compound, space group, system, functional, calculated band-gap energy [eV]
SrHgIn₃, "I4mm, #107", fixed SrCuIn₃ cell, HSEsol, 0.00
aluminum monoselenide (AlSe), "P6₃mc, #186", -, r2SCAN+D3(BJ), 1.50